Simulation summary

Compound & Symmetry & Theory & Result & observed \\
\hline
NiPdBe2 & P4/mmm & DFT (r2SCAN) & density 7.66 g/cm³; cohesive energy 4.58 eV/atom; states at Fermi level 0.336 per eV per atom & - \\
ThOsP & I4$_{1}$md & DFT (r2SCAN) & density 12.51 g/cm³; energy above competing phases 200 meV/atom; cohesive energy 6.78 eV/atom; states at Fermi level 0.75 per eV per atom & - \\
PdTe & P63/mmc & DFT-PBEsol & density 9.29 g/cm³; states at Fermi level 0.52 per eV per atom & PdTe (kotulskite, nickeline type, P63/mmc): density 9.18 g/cm³ \\
Cs2PbBi2Te5 & R3m & r2SCAN+rVV10 & density 6.47 g/cm³; energy above competing phases 1 meV/atom; cohesive energy 2.92 eV/atom & - \\
IrSb3 & Im-3 & DFT (r2SCAN) & density 9.13 g/cm³; energy above competing phases -77 meV/atom; cohesive energy 4.09 eV/atom & density 9.35 g/cm³ (skutterudite) \\
TeO2 & P21/c & r2SCAN+rVV10 & density 4.84 g/cm³; energy above competing phases 99 meV/atom; cohesive energy 3.76 eV/atom & TeO2 (P41212): cohesive energy 241.8 kcal/mol; TeO2 (paratellurite, P41212): density 5.9 g/cm³ (single crystal, 293 K) \\
Li2AgBiSe3 & Cc & r2SCAN+rVV10 & density 5.82 g/cm³; cohesive energy 3.17 eV/atom & - \\
RbBa$_{2}$SbO & P4/mmm & r2SCAN+rVV10 & density 5.26 g/cm³; energy above competing phases 43 meV/atom; cohesive energy 3.88 eV/atom & - \\